First-principles data

[LDA] ordered W0.5Mo0.5Al (space group Cmmm): mean density of states in a window of roughly ±0.2 eV centred on EF = 0.597 states/eV per atom, mean carrier speed at the Fermi energy = 6.709 10⁵ m/s